Calculations on the (01-12) surface of Ca2Rh3Ge (R-3m) with r2SCAN yield a work function of 3.50 eV.

With a photodiode's simulation (drift-diffusion, with HSE06's gap and AMSET on r2SCAN's bands), we obtain for the rubidium samarium sulfide RbSmS2 (R-3m) a bandwidth × quantum efficiency of 0.00 GHz and a quantum efficiency η at λ = 580 nm of 0.00 %.

With derived from AMSET without the carriers' screening of phonons (r2SCAN's bands fitted to HSE06's, with spin-orbit coupling), and from the phonons' Boltzmann equation (r2SCAN), we obtain for the calcium magnesium oxide CaMg5O6 (C2/m) (temperature: 900, bands: hse06, carriers: electrons, doping: 19) a peak n-type ZT at 900 K with the lattice thermal conductivity scaled from 300 K of 0.0401.

With r2SCAN, we obtain for Cu2SnSe2S (Cc) (temperature: 300, grain: 20) a r2SCAN BTE 4ph share of heat-carrying phonon scattering at T = 300 K of 12.6 % and a mean free path above which phonons carry half of the heat at 300 K (Boltzmann transport, r²SCAN) of 135.5 nm.